{"compound": "SrNbO3", "space_group": "Pnma, no. 62", "system": "+2.4% [010]/[100] shear strain", "method": "DFT-PBE", "DOS within ~0.4 eV of E_F [states/eV per atom]": 0.271, "energy difference ΔE with respect to the unstrained lattice [meV/atom]": 1.602, "τ_shear [GPa]": 1.576}
{"compound": "Mn3GaN", "space_group": "Pm-3m, no. 221", "system": "in the ferromagnetic phase", "method": "DFT-PBE", "DOS within ~0.4 eV of E_F [states/eV per atom]": 0.784, "spin polarisation of the electronic states near the Fermi level [%]": -17.66, "maximum spin magnetic moment on a single atom [μ_B]": 1.032, "expt.": "Mn3GaN (cubic, Pm-3m): ordered moment = 2.34 μB (for Mn, 4.2 K)"}
{"compound": "HfZrMoN3", "space_group": "P3m1, no. 156", "method": "DFT (LDA)", "DOS within ~0.4 eV of E_F [states/eV per atom]": 0.505}
{"compound": "InAu3O2", "space_group": "Pmma, no. 51", "method": "DFT-PBEsol", "DOS within ~0.4 eV of E_F [states/eV per atom]": 0.207}
{"compound": "ordered Hf0.5Zr0.5N", "space_group": "P4/nmm, no. 129", "system": "(110)-plane biaxial strain: -2.4%", "method": "DFT-PBEsol", "DOS within ~0.4 eV of E_F [states/eV per atom]": 0.291, "energy difference ΔE with respect to the unstrained lattice [meV/atom]": 30.18, "average in-plane stress (tensile positive) [GPa]": -18.54}
{"compound": "NbWV2O8", "space_group": "Cmm2", "system": "+2.4% biaxial strain in the (100) plane", "method": "LAK", "DOS within ~0.4 eV of E_F [states/eV per atom]": 0.186, "spin polarisation of the electronic states near the Fermi level [%]": 47.58, "maximum spin magnetic moment on a single atom [μ_B]": 1.751}
{"compound": "RuV2NbO8", "space_group": "C2/m, no. 12", "method": "vdW-DF-C09", "DOS within ~0.4 eV of E_F [states/eV per atom]": 0.444, "spin polarisation of the electronic states near the Fermi level [%]": 22.22, "maximum spin magnetic moment on a single atom [μ_B]": 0.358}
{"compound": "FePt2Ni9", "space_group": "Cmmm, no. 65", "system": "(001) plane strained biaxially by +4.5%, remaining dimensions unchanged", "method": "DFT-PBE", "DOS within ~0.4 eV of E_F [states/eV per atom]": 1.384, "spin polarisation of the electronic states near the Fermi level [%]": -61.92, "maximum spin magnetic moment on a single atom [μ_B]": 3.002, "energy difference ΔE with respect to the unstrained lattice [meV/atom]": 56.31, "average in-plane stress (tensile positive) [GPa]": 15.27}
{"compound": "WMoSi2C4", "space_group": "P3m1", "system": "P3m1 order with 20% unlike pairs", "method": "DFT-PBEsol", "DOS within ~0.4 eV of E_F [states/eV per atom]": 0.384}
{"compound": "Na2Mn3VO8", "space_group": "R-3m, no. 166", "system": "under an applied pressure of 4 GPa", "method": "DFT-PBEsol", "DOS within ~0.4 eV of E_F [states/eV per atom]": 0.503, "spin polarisation of the electronic states near the Fermi level [%]": 0.02, "maximum spin magnetic moment on a single atom [μ_B]": 2.616}
{"compound": "ordered NiGe0.375Si0.625", "space_group": "Pm, no. 6", "method": "DFT (LDA)", "DOS within ~0.4 eV of E_F [states/eV per atom]": 0.283}
{"compound": "Si6Ge5Sn", "space_group": "P3m1, no. 156", "system": "uniaxial [0001] strain of +2%", "method": "GFN1-xTB (tight binding)", "DOS within ~0.4 eV of E_F [states/eV per atom]": 0.107}
{"compound": "MgFeCr4O8", "space_group": "Imm2", "system": "+0.75% uniaxial strain along [100]", "method": "DFT-PBEsol", "remark": "doubtful", "DOS within ~0.4 eV of E_F [states/eV per atom]": 0.233, "spin polarisation of the electronic states near the Fermi level [%]": -97.61}
{"compound": "cubic MgTi2O4", "system": "(001)-plane biaxial strain: -0.8%", "method": "DFT-PBE", "DOS within ~0.4 eV of E_F [states/eV per atom]": 0.578, "energy difference ΔE with respect to the unstrained lattice [meV/atom]": 0.753, "average in-plane stress (tensile positive) [GPa]": -1.504}
{"compound": "SnGeSi", "space_group": "Pmm2, no. 25", "system": "uniaxial [001] strain of -1.5%", "method": "DFT-PBE", "DOS within ~0.4 eV of E_F [states/eV per atom]": 0.089}
{"compound": "Zr10CrSb5", "space_group": "I422, no. 97", "method": "DFT-r2SCAN", "DOS within ~0.4 eV of E_F [states/eV per atom]": 0.742}
{"compound": "HfSn3Se8", "space_group": "Pm-3m, no. 221", "system": "under an applied pressure of 8 GPa", "method": "RPBE", "DOS within ~0.4 eV of E_F [states/eV per atom]": 0.641}
{"compound": "Sn3MoSe4Te4", "space_group": "P3m1, no. 156", "method": "RPBE", "DOS within ~0.4 eV of E_F [states/eV per atom]": 0.494}
{"compound": "Hf2Ti2AlN3", "space_group": "P-3m1, no. 164", "system": "(0001)-plane biaxial strain: -0.75%", "method": "PW91", "DOS within ~0.4 eV of E_F [states/eV per atom]": 0.293}
{"compound": "Li6CoCl8 Suzuki phase", "system": "(111)-plane biaxial strain: -0.8%", "method": "DFT (LDA)", "remark": "doubtful: the average over energy may be far from the value at the Fermi level itself, and can even change the other way", "DOS within ~0.4 eV of E_F [states/eV per atom]": 0.271, "spin polarisation of the electronic states near the Fermi level [%]": -85.88}
{"compound": "TaTi2RuO8", "space_group": "Pmmm", "method": "SCAN", "DOS within ~0.4 eV of E_F [states/eV per atom]": 0.292, "spin polarisation of the electronic states near the Fermi level [%]": -55.76, "maximum spin magnetic moment on a single atom [μ_B]": 0.956}
{"compound": "Mn2FeTe3", "space_group": "R32, no. 155", "method": "DFT (LDA)", "DOS within ~0.4 eV of E_F [states/eV per atom]": 1.147, "spin polarisation of the electronic states near the Fermi level [%]": -44.62, "maximum spin magnetic moment on a single atom [μ_B]": 3.418}
{"compound": "Ti2TaWAl8", "space_group": "Imm2, no. 44", "system": "uniaxial strain ∥ [100]: +1.5%, transverse dimensions constant", "method": "DFT-PBEsol", "DOS within ~0.4 eV of E_F [states/eV per atom]": 0.511, "energy difference ΔE with respect to the unstrained lattice [meV/atom]": 2.140, "uniaxial normal stress (compression negative) [GPa]": 2.959}
{"compound": "PdNiSi2", "space_group": "P21/m, no. 11", "system": "(001)-plane biaxial strain: +1.5%", "method": "revPBE", "DOS within ~0.4 eV of E_F [states/eV per atom]": 0.291}
{"compound": "TaWMo2Si8", "space_group": "Pmmm, no. 47", "system": "(100)-plane biaxial strain: +0.75%", "method": "DFT-r2SCAN", "DOS within ~0.4 eV of E_F [states/eV per atom]": 0.202, "energy difference ΔE with respect to the unstrained lattice [meV/atom]": 2.002, "average in-plane stress (tensile positive) [GPa]": 3.231}
{"compound": "Zr3NbO8", "space_group": "Pmm2", "method": "DFT-PBEsol", "remark": "doubtful", "DOS within ~0.4 eV of E_F [states/eV per atom]": 0.305}
{"compound": "GdFe4Al8", "space_group": "I4/mmm, no. 139", "system": "(001) plane strained biaxially by -2.4%, remaining dimensions unchanged", "method": "DFT-r2SCAN", "DOS within ~0.4 eV of E_F [states/eV per atom]": 0.467, "spin polarisation of the electronic states near the Fermi level [%]": -38.84, "maximum spin magnetic moment on a single atom [μ_B]": 6.960}
{"compound": "Ni5S8", "space_group": "C2/m, no. 12", "system": "(001)-plane biaxial strain: +1%", "method": "DFT-PBEsol", "DOS within ~0.4 eV of E_F [states/eV per atom]": 0.580}
{"compound": "pyrite-type SiP2", "method": "rSCAN", "DOS within ~0.4 eV of E_F [states/eV per atom]": 0.101}
{"compound": "TaPI", "space_group": "P-6m2, no. 187", "system": "P-6m2 ordering, 35% unlike pairs", "method": "DFT (LDA)", "DOS within ~0.4 eV of E_F [states/eV per atom]": 0.571}
{"compound": "TiRuCo2Si8", "space_group": "P2/m", "system": "at 4 GPa", "method": "DFT-PBEsol", "DOS within ~0.4 eV of E_F [states/eV per atom]": 0.346}
{"compound": "Pd5In3", "space_group": "Pbam", "system": "-1% biaxial strain in the (010) plane", "method": "DFT-PBE", "DOS within ~0.4 eV of E_F [states/eV per atom]": 0.339, "energy difference ΔE with respect to the unstrained lattice [meV/atom]": 2.079, "average in-plane stress (tensile positive) [GPa]": -1.993}